First-principles data

formula & space group & theory & result \\
\hline
HgPuCl6 & C2/m & r2SCAN+rVV10 & Pu-projected spin moment magnitude from a calculation with spin-orbit coupling 3.67 μ_B; net spin magnetic moment including spin–orbit interaction 3.85 μB per formula unit \\
intermetallic CrFe3Ir12 & P4/mmm & r2SCAN & Cr-projected spin moment magnitude from a calculation with spin-orbit coupling 2.19 μ_B; Fe-projected spin moment magnitude from a calculation with spin-orbit coupling 3.19 μ_B; net spin magnetic moment including spin–orbit interaction 2.44 μB per formula unit \\
Na2AgUSe4 & P2/m & r2SCAN+rVV10 & U-projected spin moment magnitude from a calculation with spin-orbit coupling 1.39 μ_B \\
lithium cerium uranium nitride Li6CeU2N6 & P-3 & r2SCAN & Ce-projected spin moment magnitude from a calculation with spin-orbit coupling 0.83 μ_B; U-projected spin moment magnitude from a calculation with spin-orbit coupling 1.18 μ_B; net spin magnetic moment including spin–orbit interaction 3.74 μB per formula unit \\
Am2O2Se & P-3m1 & r2SCAN & Am-projected spin moment magnitude from a calculation with spin-orbit coupling 5.24 μ_B; net spin magnetic moment including spin–orbit interaction 11.68 μB per formula unit \\
europium ytterbium iodide EuYbI4 & P2/m & r2SCAN+rVV10 & Eu-projected spin moment magnitude from a calculation with spin-orbit coupling 6.90 μ_B; net spin magnetic moment including spin–orbit interaction 6.99 μB per formula unit \\
calcium plutonium titanium oxide Ca3PuTi4O12 & Pm & r2SCAN+U & Pu-projected spin moment magnitude from a calculation with spin-orbit coupling 4.21 μ_B; Ti-projected spin moment magnitude from a calculation with spin-orbit coupling 0.21 μ_B; net spin magnetic moment including spin–orbit interaction 5.84 μB per formula unit \\
SrCoSn2 & Cmcm & r2SCAN & Co-projected spin moment magnitude from a calculation with spin-orbit coupling 1.53 μ_B \\
manganese aluminum telluride MnAl2Te4 & Pnma & r2SCAN+rVV10 & Mn-projected spin moment magnitude from a calculation with spin-orbit coupling 4.41 μ_B \\
FrCmPo2 & R-3m & r2SCAN+rVV10 & magnitude of the Cm spin magnetic moment with spin-orbit coupling 6.73 μ_B \\
intermetallic Ti2AuZn6 & Cmmm & r2SCAN & Ti-projected spin moment magnitude from a calculation with spin-orbit coupling 0.35 μ_B \\
manganese tantalum selenide MnTaSe4 & C2/m & r2SCAN+rVV10 & Mn-projected spin moment magnitude from a calculation with spin-orbit coupling 3.72 μ_B; Ta-projected spin moment magnitude from a calculation with spin-orbit coupling 0.19 μ_B; net spin magnetic moment including spin–orbit interaction 3.88 μB per formula unit \\